Computed values

Formula; Symmetry; System; Method; D(E) averaged from about 0.4 eV below to about 0.4 eV above EF [states/eV per atom]
Y3Ir2Ga9; C2/m, no. 12; -; HSE12s; 0.206
Ag2CuAl4; R3m; In substituting for Al (next to 3 Ag, 6 Al and 3 Cu), 1 in 16; SOGGA; 0.346